DFT results

Re3Ta5 in P4/mmm, No. 123 was studied in DFT-PBEsol, where its density of states N(E) averaged over approximately E_F ± 0.2 eV equals 0.326 states/eV per atom, its isotropic shear modulus μ (Hill approximation) equals 137.4 GPa, its aggregate Young's modulus Y (VRH) equals 353.4 GPa, its elastic modulus C11 equals 482.6 GPa, its elastic modulus C12 equals 171.4 GPa and its elastic modulus C13 equals 183.3 GPa.
Within PET-OMat-S (machine-learned potential), SrHg2Ga2 in P4/nmm (-1% biaxial strain in the (110) plane) is found to have a strain energy per atom of 0.955 meV atom⁻¹ and an average in-plane normal stress (+ tensile, − compressive) of -0.605 GPa.
Within r2SCAN+rVV10, YCo3B2 in P6/mmm is found to have a density of states N(E) averaged over approximately E_F ± 0.2 eV of 0.511 states/eV per atom.
Within hybrid DFT (HSE06), MgCd2SSe2 in P-3m1, No. 164 is found to have a calculated band gap E_g of 1.29 eV.